Calculated properties

amorphous gallium-zinc oxide (1:2 Ga:Zn), Zn atom (neighbours O at 1.93, 1.96, 2.03 and 2.17 Å; nearest metal Zn at 3.02 Å; 4.6 Å from the defect) at an O vacancy (charge +1; the missing O was bonded to 4 Zn; nearest metals Zn at 1.8 Å, Zn at 2.0 Å, Zn at 2.1 Å, Ga at 2.9 Å and Zn at 3.0 Å) by r2SCAN (remark: not checked against measurements; a learned potential made the glass; the isotropic part lacks core polarization; this form is never the stable one in HSE06) → ⁶⁷Zn Fermi contact coupling constant 14.4 MHz, zinc-67 principal hyperfine parameter A of smallest magnitude 13.6 MHz, intermediate-magnitude ⁶⁷Zn A-tensor principal component 14.2 MHz, ⁶⁷Zn HFC tensor principal value of greatest magnitude 15.4 MHz
amorphous gallium-zinc oxide (1:5 Ga:Zn), Zn atom (neighbours O at 1.89, 1.98, 1.99 and 2.04 Å; nearest metal Zn at 2.90 Å; 3.47 Å from the defect) at interstitial H (charge 0; as H on metal; nearest metals Zn at 1.7 Å, Zn at 1.8 Å, Zn at 3.1 Å, Zn at 3.3 Å and Ga at 3.3 Å) by HSE06 on r²SCAN geometries (remark: a learned potential made the glass; the structure isn't a minimum in HSE06; the isotropic part lacks core polarization; this form is never the stable one in HSE06) → ⁶⁷Zn Fermi contact coupling constant -10.1 MHz, zinc-67 principal hyperfine parameter A of smallest magnitude -8.1 MHz, intermediate-magnitude ⁶⁷Zn A-tensor principal component -10.7 MHz, ⁶⁷Zn HFC tensor principal value of greatest magnitude -11.5 MHz
a-InGaZnO4, Zn atom (neighbours O at 1.91, 1.97, 2.02 and 2.15 Å; nearest metal Ga at 2.80 Å; 4.22 Å from the defect) at an O vacancy holding one H (charge 0; as H on metal; the missing O was bonded to 2 Ga and 1 Zn; nearest metals Ga at 1.9 Å, Zn at 2.5 Å, Ga at 2.9 Å, Ga at 3.0 Å and In at 3.6 Å) by LAK on r²SCAN geometries (remark: not checked against measurements; a learned potential made the glass; the isotropic part lacks core polarization; this form is never the stable one in HSE06) → ⁶⁷Zn Fermi contact coupling constant 11.4 MHz, zinc-67 principal hyperfine parameter A of smallest magnitude 3.4 MHz, intermediate-magnitude ⁶⁷Zn A-tensor principal component 10.3 MHz, ⁶⁷Zn HFC tensor principal value of greatest magnitude 20.5 MHz
amorphous Ga-Zn oxide (Ga:Zn = 1:1), Zn atom (neighbours O at 1.94, 2.00, 2.02 and 2.03 Å; nearest metal Zn at 2.78 Å; 4.99 Å from the defect) at an O vacancy holding one H (charge 0; as H on metal; the missing O was bonded to 1 Ga and 3 Zn; nearest metals Ga at 1.9 Å, Zn at 2.4 Å, Zn at 2.6 Å, Ga at 2.8 Å and Zn at 2.9 Å) by HSE06 on r²SCAN geometries (remark: not checked against measurements; a learned potential made the glass; the isotropic part lacks core polarization; this form is never the stable one in HSE06) → ⁶⁷Zn Fermi contact coupling constant -3.7 MHz, zinc-67 principal hyperfine parameter A of smallest magnitude 0.0 MHz, intermediate-magnitude ⁶⁷Zn A-tensor principal component -4.5 MHz, ⁶⁷Zn HFC tensor principal value of greatest magnitude -6.5 MHz